Calculated properties

- zinc-blende InP (F-43m), Y on In's site, in the growth that favours it most, with chemical potentials relative to the elements of -3.73 eV for Y and -0.66 eV for In: r²SCAN+rVV10 with HSE06 band edges (remark: not checked against measurements) formation energy at the VBM for charge state 0 1.72 eV, formation energy with the Fermi level at midgap 1.72 eV
- amorphous SiO2 with 4.1 OH per nm², F atom (in a molecule with no bond to the surface; bonded to C; one of 6 alike) of intact adsorbed hexafluoroacetylacetone (enol), coverage 0.69 per nm²: r²SCAN ΔSCF on r²SCAN+rVV10 geometries (remark: not checked against measurements; one small patch, and a learned potential made the glass; the surface is metastable, as it has a lower form) F 1s core-level shift vs. C-bonded F lying 1.34 Å from its non-hydrogen neighbour in gaseous Hhfac -0.68 eV, initial-state part of the F 1s shift (relative to F bonded to C in gaseous Hhfac, 1.34 Å from its heavy neighbour) -0.18 eV, final-state (screening) part of the F 1s shift (relative to F bonded to C in gaseous Hhfac, 1.34 Å from its heavy neighbour) -0.50 eV
- non-crystalline Al2O3 with 7.2 F atoms per square nanometre, reaction Al(OCH3)* + F* + CH3OH(g) → Al(OCH3)2* + HF(g) at a top Al atom (originally bonded to 2 O and 2 F), 1.11 nm² cell: rev-vdW-DF2//r²SCAN+rVV10 (remark: not checked against measurements; one patch of a glass that a learned potential made; the surface is metastable, as it has a lower form) reaction energy of the ligand's uptake 0.41 eV
- Ti2ReB2 (titanium rhenium boride) (P4/mbm), r2SCAN structure: LAK ρλ along the a axis at constant λ 29.2 ×10⁻¹⁶ Ω m², ρλ along the c axis at constant λ 10.9 ×10⁻¹⁶ Ω m², ρλ product (constant mean free path, from the direction-averaged conductivity) 18.8 ×10⁻¹⁶ Ω m²
- near-interface H interstitial in Si3N4/Si(001), 0.3 Å into the Si from interface 2, bonded to 1 N at charge +1, bonded to 1 Si at charge -1, Fermi level at the VBM of Si, against H2 molecules: r²SCAN (remark: one site in one model; not checked against measurements) defect formation energy E_f for q = +1 -0.06 eV, defect formation energy E_f for q = -1 0.48 eV
- the gas-phase reaction SeCl(NEt2) → SeCl + NEt2: CCSD(T)//PBE0-D3(BJ) (remark: not checked against measurements) bond dissociation enthalpy at 298 K 232.8 kJ mol⁻¹
- amorphous indium gallium zinc oxide (In:Ga:Zn = 2:3:1 in atomic ratio) with interstitial hydrogen, 174-atom sample no. 7, Fermi level at the conduction band minimum, against ½H2: DD-PBE0 (remark: a learned potential made the glass; the activation energy is too high, to judge by measurements) E_f + Em (lowest formation energy, long-range migration barrier), q = +1 0.76 eV
- a-InGaZnO (In:Ga:Zn = 1:3:2), Zn atom (neighbours O at 1.93, 1.96 and 1.98 Å; nearest metal Ga at 2.91 Å; 2.03 Å from the defect) at an O vacancy (charge +1; the missing O was bonded to 2 Ga and 1 Zn; nearest metals Ga at 1.9 Å, Zn at 2.0 Å, Ga at 2.2 Å, Ga at 3.7 Å and Zn at 3.9 Å): LAK on r²SCAN geometries (remark: not checked against measurements; a learned potential made the glass; the isotropic part lacks core polarization; this form is never the stable one in HSE06) ⁶⁷Zn Fermi contact coupling constant 104 MHz, zinc-67 principal hyperfine parameter A of smallest magnitude 96.0 MHz, ⁶⁷Zn HFC tensor principal value of intermediate magnitude 99.0 MHz, ⁶⁷Zn HFC tensor principal value of greatest magnitude 116 MHz
- a-In-Zn-O (cation ratio In:Zn = 1:1), Zn atom (bonded to 5 O; to 4 O without the defect; 3.45 Å from the defect) at an O vacancy holding one H (charge -1; as H on metal; the missing O was bonded to 3 In and 1 Zn; nearest metals In at 1.7 Å, In at 2.3 Å, In at 2.5 Å, In at 2.5 Å and Zn at 3.5 Å): r²SCAN (remark: not checked against measurements; a learned potential made the glass; it may ionize in a larger cell; metals trap two of the electrons, and in HSE06 such forms are almost never as stable as charge +1; without the cell's charged background, about 0.2 eV higher per unit of positive charge; with the core hole its sign may differ) initial-state Zn 1s core-level shift (CLS) from the mean Zn binding energy in the defect-free film -0.81 eV, Zn 1s binding energy shift without final-state effects, relative to the same atom in the absence of the defect -0.55 eV
- gas-phase dissociative electron attachment e⁻ + HfCp(OH) → Hf(OH)⁻ + Cp: PBE0-D3(BJ)//ωB97X-D3(BJ) (remark: not checked against measurements) thermochemical threshold Eth(0 K) 4.24 eV
- amorphous Si3N4 with 4.3 NH2 and 4.3 NH per nm², tetrakis(dimethylamido)zirconium adsorbed, 1.16 nm² cell: r²SCAN+rVV10 (remark: one patch of a glass that a learned potential made; the slab has a lower form) supercell dipole moment change due to adsorption, positive when the positive end points to the vacuum -0.50 e Å, zero-point energy correction to the adsorption energy 0.07 eV, entropy change on adsorption (harmonic approximation, 250 °C, 1 bar) -248 J/(mol K)
- gas-phase ion-pair formation e⁻ + LaCl2(NHMe) → LaCl(NHMe)⁺ + Cl⁻ + e⁻: CCSD(T)//ωB97X-D3(BJ) (remark: not checked against measurements) thermochemical threshold Eth(0 K) 7.10 eV